{"compound": "molybdenum trioxide (MoO3)", "space_group": "R3c", "system": "holes", "method": "r²SCAN with spin–orbit coupling", "Seebeck coefficient at 900 K (doping 1e+18 per cm³) [μV/K]": 891, "Seebeck coefficient at 900 K (doping 1e+19 per cm³) [μV/K]": 692, "Seebeck coefficient at 900 K (doping 1e+20 per cm³) [μV/K]": 494, "Seebeck coefficient at 900 K (doping 1e+21 per cm³) [μV/K]": 294}
{"compound": "Sr2Ti6O11N2", "space_group": "Cm", "system": "holes", "method": "r²SCAN with spin–orbit coupling", "remark": "The holes are so heavy that they may hop rather than move in bands, which the calculation assumes", "Seebeck coefficient at 900 K (doping 1e+18 per cm³) [μV/K]": 809, "Seebeck coefficient at 900 K (doping 1e+19 per cm³) [μV/K]": 611, "Seebeck coefficient at 900 K (doping 1e+20 per cm³) [μV/K]": 413, "Seebeck coefficient at 900 K (doping 1e+21 per cm³) [μV/K]": 219}
{"compound": "KAl(BH4)4", "space_group": "Fddd", "system": "holes", "method": "HSE06 with spin–orbit coupling", "Seebeck coefficient at 900 K (doping 1e+18 per cm³) [μV/K]": 831, "Seebeck coefficient at 900 K (doping 1e+19 per cm³) [μV/K]": 632, "Seebeck coefficient at 900 K (doping 1e+20 per cm³) [μV/K]": 434, "Seebeck coefficient at 900 K (doping 1e+21 per cm³) [μV/K]": 239}
{"compound": "AgAlTeSe", "space_group": "I212121", "system": "holes", "method": "r²SCAN with spin–orbit coupling", "Seebeck coefficient at 900 K (doping 1e+18 per cm³) [μV/K]": 740, "Seebeck coefficient at 900 K (doping 1e+19 per cm³) [μV/K]": 542, "Seebeck coefficient at 900 K (doping 1e+20 per cm³) [μV/K]": 347, "Seebeck coefficient at 900 K (doping 1e+21 per cm³) [μV/K]": 169}
{"compound": "Rb2PtC2", "space_group": "P-3m1", "system": "holes", "method": "r²SCAN with spin–orbit coupling", "remark": "The undoped crystal's own electrons and holes change the coefficient by 10 μV/K or more up to 10¹⁹ per cm³ at 900 K, and the second set's often at heavier doping and lower temperature too. Those values hang on the gap, and on giving electrons and holes the same relaxation time. r2SCAN usually makes a gap too narrow. HSE06 gives these bands a gap of 1.49 eV", "Seebeck coefficient at 900 K (doping 1e+18 per cm³) [μV/K]": 276, "Seebeck coefficient at 900 K (doping 1e+19 per cm³) [μV/K]": 525, "Seebeck coefficient at 900 K (doping 1e+20 per cm³) [μV/K]": 340, "Seebeck coefficient at 900 K (doping 1e+21 per cm³) [μV/K]": 134}
{"compound": "SrAu2P4", "space_group": "Fddd", "system": "holes", "method": "HSE06 with spin–orbit coupling", "Seebeck coefficient at 900 K (doping 1e+18 per cm³) [μV/K]": 101, "Seebeck coefficient at 900 K (doping 1e+19 per cm³) [μV/K]": 228, "Seebeck coefficient at 900 K (doping 1e+20 per cm³) [μV/K]": 217, "Seebeck coefficient at 900 K (doping 1e+21 per cm³) [μV/K]": 51}
{"compound": "ZnGeAsP", "space_group": "Cc", "system": "conduction-band electrons", "method": "HSE06 with spin–orbit coupling", "Seebeck coefficient at 900 K (doping 1e+18 per cm³) [μV/K]": -673, "Seebeck coefficient at 900 K (doping 1e+19 per cm³) [μV/K]": -476, "Seebeck coefficient at 900 K (doping 1e+20 per cm³) [μV/K]": -287, "Seebeck coefficient at 900 K (doping 1e+21 per cm³) [μV/K]": -130}
{"compound": "Al2CS", "space_group": "P-4m2", "system": "conduction-band electrons", "method": "r²SCAN with spin–orbit coupling", "remark": "The undoped crystal's own electrons and holes change the coefficient by 10 μV/K or more up to 10¹⁸ per cm³ at 900 K, and the second set's often at heavier doping and lower temperature too. Those values hang on the gap, and on giving electrons and holes the same relaxation time. r2SCAN usually makes a gap too narrow. HSE06 gives these bands a gap of 1.18 eV", "Seebeck coefficient at 900 K (doping 1e+18 per cm³) [μV/K]": -419, "Seebeck coefficient at 900 K (doping 1e+19 per cm³) [μV/K]": -278, "Seebeck coefficient at 900 K (doping 1e+20 per cm³) [μV/K]": -111}
{"compound": "Ba8SrB6N12", "space_group": "Pm-3m", "system": "holes", "method": "HSE06 with spin–orbit coupling", "Seebeck coefficient at 900 K (doping 1e+18 per cm³) [μV/K]": 784, "Seebeck coefficient at 900 K (doping 1e+19 per cm³) [μV/K]": 585, "Seebeck coefficient at 900 K (doping 1e+20 per cm³) [μV/K]": 388, "Seebeck coefficient at 900 K (doping 1e+21 per cm³) [μV/K]": 196}
{"compound": "C10H26O6P2Sn", "space_group": "P-1", "system": "holes", "method": "r²SCAN with spin–orbit coupling", "Seebeck coefficient at 900 K (doping 1e+18 per cm³) [μV/K]": 747, "Seebeck coefficient at 900 K (doping 1e+19 per cm³) [μV/K]": 549, "Seebeck coefficient at 900 K (doping 1e+20 per cm³) [μV/K]": 350, "Seebeck coefficient at 900 K (doping 1e+21 per cm³) [μV/K]": 147}
{"compound": "Zr(AsO4)F", "space_group": "C2/m", "system": "holes", "method": "HSE06 with spin–orbit coupling", "remark": "The holes are so heavy that they may hop rather than move in bands, which the calculation assumes", "Seebeck coefficient at 900 K (doping 1e+18 per cm³) [μV/K]": 869, "Seebeck coefficient at 900 K (doping 1e+19 per cm³) [μV/K]": 671, "Seebeck coefficient at 900 K (doping 1e+20 per cm³) [μV/K]": 472, "Seebeck coefficient at 900 K (doping 1e+21 per cm³) [μV/K]": 274}
{"compound": "Ga3AlN4", "space_group": "P-43m", "system": "electrons", "method": "r²SCAN with spin–orbit coupling", "Seebeck coefficient at 900 K (doping 1e+18 per cm³) [μV/K]": -448, "Seebeck coefficient at 900 K (doping 1e+19 per cm³) [μV/K]": -254, "Seebeck coefficient at 900 K (doping 1e+20 per cm³) [μV/K]": -97}
{"compound": "Li4NCl", "space_group": "R-3m", "system": "conduction-band electrons", "method": "r²SCAN with spin–orbit coupling", "Seebeck coefficient at 900 K (doping 1e+18 per cm³) [μV/K]": -635, "Seebeck coefficient at 900 K (doping 1e+19 per cm³) [μV/K]": -437, "Seebeck coefficient at 900 K (doping 1e+20 per cm³) [μV/K]": -246, "Seebeck coefficient at 900 K (doping 1e+21 per cm³) [μV/K]": -95}
{"compound": "indium monosulfide (InS)", "space_group": "R-3m", "system": "holes", "method": "r²SCAN with spin–orbit coupling", "Seebeck coefficient at 900 K (doping 1e+18 per cm³) [μV/K]": 609, "Seebeck coefficient at 900 K (doping 1e+19 per cm³) [μV/K]": 412, "Seebeck coefficient at 900 K (doping 1e+20 per cm³) [μV/K]": 221, "Seebeck coefficient at 900 K (doping 1e+21 per cm³) [μV/K]": 73}
{"compound": "SrCa8Sb6", "space_group": "R-3", "system": "conduction-band electrons", "method": "HSE06 with spin–orbit coupling", "Seebeck coefficient at 900 K (doping 1e+18 per cm³) [μV/K]": -689, "Seebeck coefficient at 900 K (doping 1e+19 per cm³) [μV/K]": -492, "Seebeck coefficient at 900 K (doping 1e+20 per cm³) [μV/K]": -296, "Seebeck coefficient at 900 K (doping 1e+21 per cm³) [μV/K]": -118}
{"compound": "copper cadmium germanium sulfide (Cu2CdGeS4)", "space_group": "I-42m", "system": "conduction-band electrons", "method": "r²SCAN with spin–orbit coupling", "remark": "The undoped crystal's own electrons and holes change the coefficient by 10 μV/K or more up to 10¹⁸ per cm³ at 900 K, and the second set's often at heavier doping and lower temperature too. Those values hang on the gap, and on giving electrons and holes the same relaxation time. r2SCAN usually makes a gap too narrow. HSE06 gives these bands a gap of 1.60 eV", "Seebeck coefficient at 900 K (doping 1e+18 per cm³) [μV/K]": -350, "Seebeck coefficient at 900 K (doping 1e+19 per cm³) [μV/K]": -226, "Seebeck coefficient at 900 K (doping 1e+20 per cm³) [μV/K]": -108}